First-principles data

La2LiCuSi2 in P-6m2 by r2SCAN → ΔHf -0.62 eV per atom
YIrAl2 in Cmcm by PET-OMat-S (machine-learned potential) → cell volume per atom 19.1 Å³ per atom
SrAgSn3 in I4mm by HSE06 → bulk modulus B 49 GPa
Ba6SnGeO2 in Fm-3m by AM05 → cell volume per atom 31.0 Å³ per atom
Ta2Al in P63/mmc by LAK → mean density of states in a window of roughly ±0.2 eV centred on EF 0.581 states/eV per atom
La5YAu4Ag2 in I4mm by PBEsol → ΔHf -0.59 eV per atom
LaMnAs in P4/nmm by LDA (remark: doubtful: it includes the strain energy of another functional's geometry) → ΔHf -0.61 eV per atom
CaAl2Ga4 in I4/mmm, in the unit cell of CaMg2Ga4 by LDA → mean density of states in a window of roughly ±0.2 eV centred on EF 0.464 states/eV per atom